HSE06 run on rutile MgF2 in P42/mnm, no. 136, Ag interstitial defect (remark: the guest may have taken a host atom's site) finished: closest silver–fluorine distance, charge state +2 = 1.99 Å, closest silver–fluorine distance, charge state +1 = 2.14 Å, closest silver–fluorine distance, charge state -1 = 2.43 Å
DD-RSH-CAM run on CaF2 in Fm-3m, Ag on Ca's site (remark: this charge state isn't settled) finished: closest silver–fluorine distance, charge state -4 = 2.96 Å, distance of the Ag atom from the lattice site, charge -4 = 0.95 Å